First-principles data

HSE06@PBE run on cubic Sr₂MgWO₆, +3.6% (001) biaxial strain, out-of-plane dimension fixed finished: calculated direct gap Eg,dir = 4.598 eV; vs lab value: unstrained Sr2MgWO6 (I4/m): optical gap 3.6 eV (onset of absorption, approximate)